When the (Vac_O–Vac_Ga) defect complex in indium gallium zinc oxide (P2/m) (chemically ordered cations, lowest-energy relaxed structure in each charge state) is calculated with HSEsol (remark: not checked against measurements), the minimum principal component of the elastic dipole tensor, charge state -1, Fermi level at the valence band maximum (positive for expansion) is -1.8 eV, the middle of the three eigenvalues of the elastic dipole P, charge state q = -1, Fermi level pinned at the VBM, P > 0 for expansion is 7.2 eV and the maximum eigenvalue of the elastic dipole tensor P_ij for q = -1 and E_F = E_VBM (positive = expansive) is 9.0 eV.
When the etch reaction SnF4(s) + 2 PMe3(g) → SnF4(PMe3)2(g) of bulk SnF4 crystal (I4/mmm) is calculated with rev-vdW-DF2//r2SCAN+rVV10 (remark: only r2SCAN+rVV10 has a lab check's verdict), the overall reaction energy, normalised to the number of atoms removed is -0.94 eV.
We ran r2SCAN+rVV10 on a surface O atom (bonded to H and 2 Al; donating an H bond to O; 2.5 Å below the adsorbate-free surface's top heavy atom) beside intact adsorbed SiH2Cl2 on non-crystalline Al2O3 carrying 7.2 OH per nm² of surface (surface coverage 0.90 nm⁻²) (remark: one small patch, and a learned potential made the glass; the surface is metastable, as it has a lower form; a bond of the surface opens) and found that its length of the O–H bond is 1.02 angstrom, its length of the O–Al bond is 1.80 angstrom and its H···acceptor distance of the hydrogen bond donated to O is 1.61 angstrom.
When a 2-atom Bi cluster on bare NiSi(010), in the setting Pnma, whose b is the shortest axis (lowest form found, including any reaction with the surface) is calculated with RPBE (remark: the same calculation in r2SCAN+rVV10 missed its lab check; may include a change of the surface itself; it reacts with the surface, and a lower structure may well be missing; the thin slab distorts; the surface is metastable, as it has a lower form), the cluster binding energy per atom vs. separated adatoms on the surface (positive = bound) is -0.01 eV and the E_b/n relative to isolated gas-phase atoms (positive = bound) is 2.93 eV.
We ran rev-vdW-DF2//r2SCAN+rVV10 on the reaction [C4H10N]* + MoCl5 → Cl* + [C4H10N]MoCl4* at a full inhibitor layer of butylamine (bound by BuNH2 → C4H10N* + ½ H2; 5.9 per nm²), less one molecule per cell, on bare Mo(110) (1.54 nm² cell) (remark: not checked against measurements; the top may be a constrained point on the way into the layer) and found that its apparent barrier (transition state vs. separated reactants) is -0.95 eV.
When an O atom (in O2S; bonded to S, and to Si of the surface; accepting an H bond from O) of reacted SO2 (inserted into a surface Si-O bond) on non-crystalline SiO2 carrying 4.1 OH per nm² of surface (surface coverage 0.69 nm⁻²) is calculated with PBEsol ΔSCF on r2SCAN+rVV10 geometries (remark: its lab check passed, but had no case like this; one small patch, and a learned potential made the glass; the surface is metastable, as it has a lower form; other products may be lower), the O 1s XPS peak position on a binding-energy scale zeroed at the adsorbate-free surface's vacuum level and calibrated with one measured line is 538.98 eV and the O 1s binding energy shift relative to the substrate peak is 0.82 eV.
When loss of one H atom from adsorbed CH3NH2 to the surface, forming CH3NH* and H*, on Al-terminated Al3Ti(110) is calculated with harmonic transition-state theory on rev-vdW-DF2 (remark: this method missed its lab check on barriers), the log10(k_f/s⁻¹) at 200 °C is 3.2, the log10(k_f/s⁻¹) at 300 °C is 5.0, the log10(k_f/s⁻¹) at 400 °C is 6.2, the log10 of the backward rate constant in site⁻¹ s⁻¹ at 300 °C and unit coverages is 1.8 and the log10 of the probability of reaction per surface impingement from the gas at 300 °C is -3.0.
We ran r2SCAN+rVV10 on N adatom on free-standing monolayer 2H-MoSe2 (remark: the same atoms are lower as another defect; not checked against measurements) and found that its binding energy of the free neutral atom to the sheet (positive if bound) is 0.46 eV.
We ran r2SCAN+rVV10//rev-vdW-DF2 on the reaction Co(Cp)* → Co(cyclo[CCHCHCHCH])* + H* on Al/Co-terminated CoAl(110) (remark: the same calculation in rev-vdW-DF2 missed its lab check; the energy of spin polarization is rev-vdW-DF2's; the slab's lower magnetic state isn't used) and found that its activation barrier relative to the adsorbed reactant is 1.01 eV.
We ran r2SCAN+rVV10 on (3-aminopropyl)triethoxysilane adsorbed on amorphous Si2N2O with 1.7 NH2, 3.4 OH and 3.4 NH per nm² (molecular adsorbate, areal density 0.85 nm⁻²) (remark: one small patch, and a learned potential made the glass; the surface is metastable, as it has a lower form) and found that its deformation energy of the substrate is 0.52 eV, its E(adsorbate in adsorbed geometry) − E(relaxed free adsorbate) is 0.10 eV, its interaction energy of the deformed adsorbate and surface is -2.12 eV and its nonlocal correlation contribution to the adsorption energy (dispersion) is -0.65 eV.
We ran harmonic transition-state theory on optB88-vdW//rev-vdW-DF2 on loss of one I atom from adsorbed AlBrI to the surface, forming AlBr* and I*, on Al-terminated Al3Ta(110) (remark: the same calculation in rev-vdW-DF2 missed its lab check on barriers; the surface itself rearranges) and found that its log10 of the backward rate constant in site⁻¹ s⁻¹ at 300 °C and unit coverages is 10.9.
When perovskite NdLuO3 (stress-free, space group Pnma, pseudocubic axes a ≤ b ≤ c) is calculated with r2SCAN+rVV10 (remark: not checked against measurements), the ⟨B–X–B⟩ angle (B = octahedral cation, X = bridging anion) is 140.6 ° and the greatest deviation of any interaxial angle from 90° is 2.5 °.
When substitutional As solute on the Te site at a coherent (111) twin boundary in cadmium(II) telluride (F-43m) (twinned by rotation, not reflection, net charge -1) is calculated with PBEsol on r2SCAN geometries (remark: not checked against measurements), the dopant segregation energy at the site closest to the fault plane, taken from the side of the polar fault with the lower dopant energy, negative values meaning segregation is favored is 0.017 eV and the minimum segregation energy over sites near the planar fault, for the side of the polar fault on which the defect has the lower energy, negative if bound to the fault is 0.009 eV.
When L12 Al3Lu (Pm-3m) (after r2SCAN structural relaxation) is calculated with r2SCAN + SOC + Boltzmann transport with a constant mean free path (remark: the same calculation in r2SCAN missed its lab check), the normal Hall coefficient at 295 K (low field, negative for n-type conduction) is -0.680 ×10⁻¹⁰ m³/C.
We ran r2SCAN+rVV10 on the reaction SiHCl3(g) → SiHCl2* + Cl* (dissociative adsorption; the two halves go to the two atoms of one dimer) at whichever two nearby dimer atoms give the lowest path (bare Ge and bare Ge) on clean germanium-terminated silicon (001) surface, 2×1 (2.36 nm² simulation cell) (remark: this method missed its lab check on barriers) and found that its E_a (relative to the adsorbed state) is 0.37 eV, its apparent activation energy (TS relative to the separated reactants) is -0.05 eV, its energy barrier of the reverse step is 1.61 eV and its overall kinetic barrier (largest cumulative energy climb between any state and a later one) is 0.37 eV.
When H-covered fcc Cu(111), 7.9 H atoms nm⁻², random deposition followed by annealing (averaged over 2 independent structures, in-plane cell area 89 Å²) is calculated with r2SCAN + Boltzmann transport (remark: this method missed its lab check), the diffuse scattering fraction 1 - p (0 for specular scattering) is 0.940 and the slope of film resistivity versus inverse thickness per surface, thick-film limit is 10.96 μΩ cm nm.
When the SCl + F channel of gas-phase SFCl dissociation is calculated with ωB97M-V//ωB97X-D3(BJ) (remark: not checked against measurements), the ΔE_diss(0 K) is 3.59 eV.
When HfRuSi (Ima2) (relaxed using the r2SCAN functional, c the shortest axis and b the longest) is calculated with LAK, the mean Fermi velocity v_F is 3.87 ×10⁵ m/s.
We ran optB88-vdW//rev-vdW-DF2 on the reaction Ru(PF3)* → Ru* + PF3* on Ru(0001) precovered with 5.9 CO per nm² (periodic surface cell of 1.02 square nanometres) (remark: the same calculation in rev-vdW-DF2 missed its lab check on clean surfaces' barriers; the clean surface's value is doubtful) and found that its coverage-induced shift of the transition-state energy from its clean-surface value, both relative to the gas phase is 0.29 eV.
We ran RPBE on r2SCAN geometries on substitutional Zn on the Ti site in amorphous TiN (average over sites) (remark: not checked against measurements; a learned potential made the glass) and found that its E_f of the substitutional defect relative to bulk Zn and bulk Ti is 2.96 eV.
We ran transition-state theory on r2SCAN+rVV10 on acetic acid adsorbed on amorphous MoO3 with 4.1 × 10¹⁴ OH/cm² (model of Mo native oxide) (1.46 nm² periodic slab model) (remark: not checked against measurements; one patch of a glass that a learned potential made) and found that its Arrhenius activation energy E_a,des for desorption of the intact molecule, T = 250 °C is 1.07 eV, its log10 of the pre-exponential for desorption of the adsorbed molecule without reaction, in s⁻¹, at 250 °C is 17.5, its log10[k_des,mol (s⁻¹)] at 150 °C is 4.8, its log10[k_des,mol (s⁻¹)] at 250 °C is 7.3, its log10[k_des,mol (s⁻¹)] at 350 °C is 8.9 and its log10[k_des,mol (s⁻¹)] at 450 °C is 10.1.
When the reaction Si-N + H2 → Si-H + H-N of one molecule with one Si-N bond in Si44N62H26 model of a-SiN:H with 20% hydrogen content (a single typical 1.71 Å bond between the attacked Si (bound to 4 N) and the leaving N (bound to 3 Si, angles to the bond 111° and 131°)) is calculated with r2SCAN+rVV10 (remark: the glass is a bond-switching model), the calculated gamma-point energy gap of the simulation cell before exposure to the molecule is 4.20 eV and the calculated E_g (supercell, Γ, pre-reaction complex) is 4.22 eV.
When the reaction SiH2Br2(g) → SiH2Br* + Br* (dissociative adsorption) at the two atoms of one dimer (bare Si and bare Si) on otherwise Cl-covered Si(001)-2×1 (2.36 nm² cell) is calculated with RPBE//r2SCAN+rVV10 (remark: not checked against measurements), the initial-state adsorption energy ΔE_ads (negative if energetically favourable) is 0.00 eV and the reaction energy ΔE (separated reactants → product) is -1.24 eV.
When the gas-phase electron-impact dissociative ionization Mo(O)H + e⁻ → H⁺ + MoO + 2e⁻ is calculated with PBE0-D3(BJ)//ωB97X-D3(BJ) (remark: not checked against measurements), the 0 K thermochemical threshold energy is 16.47 eV.